{"formula": "Cs3SrCu2(SCN)7", "sg": "I-42m, no. 121", "xc": "DFT-r2SCAN", "electron density of states mass [m_e]": 3.7, "effective density of conduction states at 300 K [per cm³]": 1.8e+20, "distance to the next conduction band [eV]": 0.09, "hole mass [m_e]": 12, "hole density of states mass [m_e]": 11, "effective density of valence states at 300 K [per cm³]": 9.4e+20}
{"formula": "C3HClS3", "sg": "P21/c, no. 14", "xc": "r2SCAN+rVV10", "electron mass (along b) [m_e]": 2.0, "electron mass (at 33° from the normal to the bc plane) [m_e]": 3.4, "electron mass (at 18° from [10−1]) [m_e]": 4.3}
{"formula": "Zr3Ti3NiSb2", "sg": "P-62m, no. 189", "xc": "DFT-r2SCAN", "nearest neighbours (Ti–Ni) [Å]": 2.51, "nearest neighbours (Zr–Ni) [Å]": 2.89, "nearest neighbours (Ti–Sb) [Å]": 2.93}
{"formula": "CrAl", "sg": "Fd-3m, no. 227", "xc": "DFT-r2SCAN", "mean Bader charge (Cr) [e]": -0.30, "mean Bader charge (Al) [e]": 0.30}
{"formula": "LaRh2Al3", "sg": "P6/mmm, no. 191", "xc": "DFT-r2SCAN", "site moments (La) [μB]": 0.07, "site moments (Rh) [μB]": 0.11}
{"formula": "CeTe2Br2", "sg": "C2/m, no. 12", "xc": "r2SCAN+rVV10", "sizes of spin moments (with spin-orbit coupling, Ce) [μB]": 0.70}
{"formula": "CuGa2AsS2", "sg": "I-4m2", "xc": "r2SCAN shifted to the HSE06 gap", "refractive index at long wavelengths": 2.84, "electronic permittivity": 8.08, "refractive index at 589 nm": 3.05, "birefringence at long wavelengths": 0.065, "birefringence at 589 nm": 0.107, "onset of direct absorption at 1 per μm [eV]": 1.19}
{"formula": "Ta3NbS6", "sg": "P6322, no. 182", "xc": "r2SCAN shifted to the HSE06 gap", "refractive index at 589 nm (across c)": 3.88, "refractive index at 589 nm (along c)": 3.81}
{"formula": "Y2MnSi", "sg": "Amm2, no. 38", "xc": "DFT-r2SCAN", "unscreened plasma energy of free electrons [eV]": 2.27, "least unscreened plasma energy over polarisations [eV]": 1.47, "lowest plasmon [eV]": 13.93, "sunlight absorbed by an opaque piece [%]": 51, "daylight through a 10 nm film [%]": 26, "width of hyperbolic range [eV]": 0.00}
{"formula": "Li2CdUS4", "sg": "P2/m, no. 10", "xc": "DFT-r2SCAN", "field gradient Vzz (Cd) [×10²¹ V/m²]": 2.65, "field gradient's asymmetry (Cd)": 0.42}
{"formula": "CuCo11O16", "sg": "P2/m, no. 10", "xc": "DFT-HSE06", "sizes of the largest moments within atomic spheres (Co) [μB]": 2.49, "sizes of the largest moments within atomic spheres (Cu) [μB]": 1.06, "sizes of the largest moments within atomic spheres (O) [μB]": 0.18}
{"formula": "MnPaO3", "sg": "R-3c, no. 167", "xc": "r2SCAN+U", "theoretical band gap with spin-orbit coupling [eV]": 0.00}
{"formula": "IrTeSe2", "sg": "P1, no. 1", "xc": "DFT-r2SCAN", "interband onset [eV]": 0.84, "sunlight absorbed by an opaque piece [%]": 57, "daylight through a 10 nm film [%]": 26, "width of hyperbolic range [eV]": 0.00, "mean interband ε2 from 800 to 2500 nm": 4.7}
{"formula": "Zr5Sn3", "sg": "P63/mcm", "xc": "DFT-r2SCAN", "colour CIELAB (L*)": 77, "colour CIELAB (a*)": -2, "colour CIELAB (b*)": 7, "colour CIELAB (C*)": 7}
{"formula": "ScZr2ZnO", "sg": "P4/mmm, no. 123", "xc": "DFT-r2SCAN", "mean Bader basin volume (Sc) [Å³]": 12.1, "mean Bader basin volume (Zr) [Å³]": 18.3, "mean Bader basin volume (Zn) [Å³]": 25.4, "mean Bader basin volume (O) [Å³]": 10.4}
{"formula": "CoAsP", "sg": "P21/c", "xc": "DFT-r2SCAN", "elastic constant (C44) [GPa]": 115, "elastic constant (C55) [GPa]": 97.7, "elastic constant (C66) [GPa]": 141, "elastic constant (C15) [GPa]": 20.3, "elastic constant (C25) [GPa]": -12.5, "elastic constant (C35) [GPa]": -50.5}
{"formula": "Pb2ScInBr8", "sg": "P2/m, no. 10", "xc": "r2SCAN+rVV10", "nearest neighbours (Sc–Br) [Å]": 2.64, "nearest neighbours (Pb–Br) [Å]": 2.94, "nearest neighbours (In–Br) [Å]": 3.13}
{"formula": "Sr2RuInN", "sg": "P4/mmm", "xc": "DFT-r2SCAN", "formation energy [eV per atom]": -0.5}
{"formula": "LaRh4Sn", "sg": "F-43m, no. 216", "xc": "DFT-r2SCAN", "states at the Fermi level [per eV per atom]": 0.85}
{"formula": "RbRa4O5", "sg": "C2/m, no. 12", "xc": "DFT-HSE06", "theoretical gap of one spin [eV]": 3.95}
{"formula": "ScCoRuSn", "sg": "F-43m, no. 216", "xc": "DFT-r2SCAN", "log moment slope with log volume": 5.59, "hydrostatic bulk modulus [GPa]": 142}
{"formula": "TaCoRu2", "sg": "P4/mmm, no. 123", "xc": "DFT-r2SCAN", "interband ε2 (0.5 eV)": 115, "interband ε2 (0.75 eV)": 58, "interband ε2 (1 eV)": 47, "interband ε2 (1.25 eV)": 39, "interband ε2 (1.5 eV)": 31, "interband ε2 (2 eV)": 31}
{"formula": "C12H10Cl2HgN2O4", "sg": "P-1, no. 2", "xc": "r2SCAN+rVV10", "nearest neighbours (H–Cl) [Å]": 2.58}
{"formula": "Mg2Zn2Al", "sg": "P4/mbm", "xc": "DFT-r2SCAN", "interband ε2 (3 eV)": 9.5, "interband ε2 (5 eV)": 1.9}